* Ti3Fe2Ga (space group P4/mmm, no. 123): SevenNet-0 (machine-learned potential) elastic constant C11 160.3 GPa, elastic constant C12 111.6 GPa, elastic constant C13 107.8 GPa, elastic constant C33 121.0 GPa, elastic constant C44 0.05 GPa
* AgCuAl (space group I4mm, no. 107): EAM (force field) (remark: doubtful: it relaxed to a cell whose proportions differ from the given one's by over 8%) elastic constant C11 81.48 GPa, elastic constant C12 103.2 GPa, elastic constant C13 94.01 GPa, elastic constant C33 147.1 GPa, elastic constant C44 36.99 GPa
* W4AlSe8 (space group F-43m, no. 216): PBEsol (remark: doubtful: the cell is unstable against strain in DFT) elastic constant C11 149.7 GPa, elastic constant C12 73.23 GPa, elastic constant C44 -246.6 GPa
* Au2GaSb (space group I-42d, no. 122): PET-OMat-S (machine-learned potential) (remark: doubtful: the cell is unstable against strain in DFT) elastic constant C11 47.31 GPa, elastic constant C12 44.84 GPa, elastic constant C13 74.80 GPa, elastic constant C33 176.3 GPa, elastic constant C44 0.60 GPa